First-principles data

| formula | case | method | ML-potential V_O diffusion barrier E_mig for transport in all three directions [eV] |
|---|---|---|---|
| 1:2 ordered perovskite barium magnesium tantalum oxide | ion: O, by: vacancy, directions: 3 | a learned potential (on structures that it relaxed and DFT didn't) | 1.93 |